Calculated properties

formula, symmetry, system, theory, remark, result
"Si–Sn hydrolysis (cluster: Si(OH)3-SnH3, model for: SiGeSn, reagent and solvent: water)", -, "3 additional explicit water molecules, pure water, associative mechanism", PBE0-D3(BJ)/SMD//B3LYP-D4, this method missed its lab check; the change with temperature is unreliable, "log10 of the Eyring rate per bond in s⁻¹ (80 °C, in pure water) 2.7; log10 of the Eyring rate per bond in s⁻¹ (160 °C, in pure water) 3.0"
gas-phase reaction Cu(hfac)(NCMe) → Cu(hfac) + MeCN, -, "NCMe: acetonitrile, hfac: hexafluoroacetylacetonato", a collision-limit estimate on r2SCAN-D4//PBE0-D3(BJ), not checked against measurements, log10 of an upper bound on the high-pressure rate constant in s⁻¹ (200 °C) -1.7; log10 of an upper bound on the high-pressure rate constant in s⁻¹ (300 °C) 1.5; log10 of an upper bound on the high-pressure rate constant in s⁻¹ (400 °C) 3.7
tetragonal Al4Ca, "I4/mmm, No. 139", "atomic site-swapping disorder, direction-averaged, atomic motion neglected, long-range order 0.75, ordered limit 1, random limit 0", PBEsol + Kubo-Greenwood, "not checked against measurements; the lattice partly rebuilt itself on relaxing; a cell changed shape, which a film might not allow", residual resistivity 100 μΩ cm
cubic Al3Sc, "Pm-3m, No. 221", "free-standing [100] nanowire (d = 2.16 nm), Al66Sc22 per period, 88 atoms in total", r2SCAN, -, share of the bulk's bonds lost in the ideal cut (bonds of up to 3.47 Å) 13 %; share of undercoordinated atoms in the ideal cut 41 %
the reaction CH2CHC* → CHCHC* + H* on Ni/Si-terminated NiSi(111), -, -, r2SCAN+rVV10//rev-vdW-DF2, not checked against measurements, reaction energy (each species adsorbed separately) -0.26 eV
amorphous In-Ga-Zn oxide (In:Ga:Zn = 2:2:1), -, "O atom (bonded to 1 In, 1 Ga and 1 Zn; to 2 In, 1 Ga and 1 Zn without the defect; 3.75 Å from the defect) at interstitial H (charge +1; as a hydroxyl; nearest metals Ga at 2.3 Å, Ga at 2.4 Å, Ga at 2.6 Å, Zn at 2.7 Å and In at 2.7 Å)", LAK on r2SCAN geometries, such values missed their lab check; a learned potential made the glass, quadrupole coupling C_Q of ¹⁷O 4.80 MHz
amorphous indium-gallium oxide (1:2 In:Ga), -, "In atom (neighbours O at 2.15, 2.15, 2.16, 2.20, 2.21 and 2.63 Å; nearest metal Ga at 3.13 Å; 4.08 Å from the defect) at an O vacancy holding one H (charge 0; as H on metal; the missing O was bonded to 2 In and 1 Ga; nearest metals Ga at 1.6 Å, In at 2.2 Å, In at 2.7 Å, Ga at 3.1 Å and Ga at 3.4 Å)", LAK on r2SCAN geometries, a learned potential made the glass; this form is never the stable one in HSE06, net s spin on the atom (in its PAW sphere) 0.003 electrons; net p spin on the atom (in its PAW sphere) -0.001 electrons; net d spin on the atom (in its PAW sphere) 0.000 electrons
cubic RhSi, "P213, No. 198", Cl in an interstitial position (Cl_i), RPBE, not checked against measurements; a host atom left its site as it relaxed; may not be converged with the cell's size, "formation energy relative to that of Cl's most stable site (extreme Rh-rich limit, where a native defect costs no energy) 4.55 eV; formation energy relative to that of Cl's most stable site (extreme Si-rich limit, where a native defect costs no energy) 3.39 eV; formation energy relative to that of Cl's most stable site (chemical potentials midway between their two extremes) 3.56 eV"